Computed values

formula & space group & system & method & lowest Γ-point phonon frequency excluding acoustic modes (imaginary reported as negative) [cm-1] \\
\hline
rock-salt TiN & - & -1% biaxial strain in the (001) plane & PET-MAD-S 1.6 (machine-learned potential) & 529.5 \\
InF3 & R-3c & at 5 GPa & DFT-r2SCAN & 90.02 \\
Heusler LiAg2Sn & Fm-3m & - & DFT-PBEsol & 88.48 \\
CdZnTe2 & R3m & +2% biaxial strain in the (0001) plane & DFT (LDA) & 35.56 \\